DFT (PBE) gives ordered Sn0.5Si0.5O2 (C2, monoclinic) an electron band mass of 0.64 m0.
DFT-LDA predicts that rock-salt lanthanum monotelluride(110) surface (Fm-3m, cubic) (6.8 Å film) has a work function φ of 3.08 eV.